With SCAN, we obtain for cubic WMnMoAl (F-43m) a magnetization M of 0.75 μ_B/atom.

With DFT-LDA, we obtain for cubic LiNiAl2 (Fm-3m) (on the lattice of LiPtAl2) a magnetization M of 0.00 μ_B/atom.

With optB86b-vdW+SOC, we obtain for L12 Ni3Al (+0.8% biaxial strain in the (001) plane) a magnetization M of 0.17 μ_B/atom. In the lab, unstrained Ni3Al (L12, Pm-3m) shows a saturation moment per atom of 0.0575 μB.

Calculations on VCu2Al (Fm-3m) with r²SCAN yield a magnetization M of 0.43 μ_B/atom.